DFT results

crystal & symmetry & system & functional & remark & surface energy [J/m²] \\
\hline
Sc5Si6 & Cmmm, no. 65 & (151) surface & r2SCAN meta-GGA & - & 1.2 \\
Hf3C2N & P-3m1, no. 164 & (10-12) surface & GGA-PBEsol & - & 1.9 \\
BaAu2Bi2 & P2_1/m, no. 11 & (11-1) surface & r2SCAN+rVV10 & - & 0.6 \\
Cd2Sn2SbAs3 & C2 & (001) surface & r2SCAN+rVV10 & - & 0.7 \\
Pd5Te & C2/m & (001) surface & r2SCAN meta-GGA & - & 1.2 \\
zinc-blende GaBi & F-43m & (100) surface & r2SCAN meta-GGA & - & 0.5 \\
Mg15MnS16 & Im-3m, no. 229 & (100) surface & r2SCAN meta-GGA & - & 0.5 \\
Au6InAl2 & C2/c, no. 15 & (10-1) surface & r2SCAN meta-GGA & - & 0.8 \\
HfVIr & Cmcm, no. 63 & (101) surface & r2SCAN meta-GGA & - & 2.7 \\
LuTi8Nb8Sb7O48 & P1, no. 1 & (001) surface & r2SCAN meta-GGA & - & 1.0 \\
BaPt3Cu2 & P6/mmm, no. 191 & (21-30) surface & r2SCAN meta-GGA & - & 1.5 \\
Nb6Pd7Al16 & Fm-3m, no. 225 & (331) surface & r2SCAN+rVV10 & - & 1.9 \\
Y3Mg2Ru & Cmmm, no. 65 & (111) surface & r2SCAN meta-GGA & - & 1.0 \\
MgZr3N4 & Pm-3m & (100) surface & r2SCAN meta-GGA & - & 1.5 \\
CsBiTe2 & R-3m, no. 166 & (10-11) surface & r2SCAN+rVV10 & - & 0.3 \\
SrMn2As2 & I4/mmm, no. 139 & (103) surface & r2SCAN meta-GGA & - & 0.6 \\
LiSc4O5 & I4/m, no. 87 & (310) surface & r2SCAN meta-GGA & - & 1.1 \\
In2SnTe & P4/nmm & (110) surface & r2SCAN meta-GGA & perhaps lowered by a distortion & 0.2 \\
MgAu2Ga & P63/mmc & (20-21) surface & r2SCAN meta-GGA & - & 1.0 \\
CrGa15Bi8P8 & C2, no. 5 & (011) surface & r2SCAN+rVV10 & - & 0.7 \\
In2AlAs3 & I-4m2 & (116) surface & r2SCAN meta-GGA & - & 0.6 \\
KSrNb2O6 & P4/mmm & (101) surface & r2SCAN+rVV10 & - & 1.6 \\
stannite CuZn2GaS4 & - & (101) surface & r2SCAN meta-GGA & - & 0.6 \\
MAB phase Mn2AlB2 & - & (061) surface & r2SCAN meta-GGA & - & 1.9 \\